bare, distorted (100) surface of cubic TaN, surface Ta atom (bonded to 5 N, and to C of the adsorbate; 0.6 Å below the adsorbate-free surface's top heavy atom; one of 3 alike) beside intact adsorbed hexafluorobutadiene, adsorbed at a surface density of 0.65 × 10¹⁴ per cm² by r2SCAN ΔSCF on r2SCAN+rVV10 geometries (remark: its lab check passed, but had no case like this; the thin slab distorts; the surface is metastable, as it has a lower form; the slab is probably too thin, so it may be 0.4 eV off; at best metastable, as a reacted form is lower) -> Ta 4f7/2 relative binding energy (substrate line set to zero) -0.28 eV, initial-state part of BE(Ta 4f7/2) − BE(substrate Ta 4f7/2) -0.38 eV, final-state contribution to the Ta 4f7/2 core-level shift relative to the substrate peak 0.10 eV